First-principles data

LDA gives a two-dimensional structure of Pd3P2S8 (space group P-3m1) (1 ML) a cleavage energy of 0.48 J m-2.
PBE+D3(BJ) predicts that a two-dimensional structure of WSSe (space group R3m) (1 ML) has a cleavage energy of 0.59 J m-2.
PET-OMAD-S+D3(BJ) (machine-learned potential) predicts that a sheet of SnGeBi4Se8 (space group Cm) (2 layers) has a cleavage energy of 0.66 J m-2.
PBE+D3(BJ) gives a two-dimensional structure of CdI2-type MgI2 (3 ML) a cleavage energy of 0.22 J m-2.
LDA gives a sheet of PbSn2O3 (space group P21/m) (1 layer) a cleavage energy of 0.48 J m-2.
PBE+D3(BJ) gives a two-dimensional structure of Bi2Te2Se (space group R3m) (1 ML) a cleavage energy of 0.46 J m-2.
rev-vdW-DF2 predicts that a two-dimensional structure of CdI2-type FeCl2 (4 ML) has a cleavage energy of 0.25 J m-2.
rVV10 gives a sheet of TiSTe (space group P3m1) (3 layers) a cleavage energy of 0.43 J m-2.